Calculated properties

free-standing (001) slab of polar orthorhombic (Pca21) HfO2 with 2 cation layers, c is the polar axis, 2 O per 26 Å² exchanged for F on each surface (2 F per O), faces assigned from the as-cleaved polarization by r²SCAN on r²SCAN+rVV10 geometries (remark: not checked against measurements; the film left that phase as it relaxed, and what it became depends on the search; rough, as the bare film leaves this phase) => energy of the exchange reaction between the bare film and HF, evolving H2O, per O replaced by 2 F (negative if exothermic) -2.486 eV
free-standing (011) slab of polar orthorhombic (Pca21) ZrO2 with 8 cation layers, P ∥ c, 5 H2O(ads) per face, 38 Å² cell by r²SCAN on r²SCAN+rVV10 geometries (remark: the same calculation in r2SCAN+rVV10 missed its lab check; includes the effect of the field from its faces' net charge; rough, as the bare film leaves this phase) => energy of adsorption on the initially bare film, per H2O (negative when energetically favoured) -0.904 eV
a free-standing (010) film of 2 cation layers cut from polar orthorhombic (Pca21) Hf0.5Zr0.5O2, polar axis c, Hf and Zr in alternate planes, with 2 H2O taken up on each face per 27 Å² cell by PBEsol on r²SCAN+rVV10 geometries (remark: the same calculation in r2SCAN+rVV10 missed its lab check; rough, as the bare film leaves this phase) => energy of adsorption on the initially bare film, per H2O (negative when energetically favoured) -1.434 eV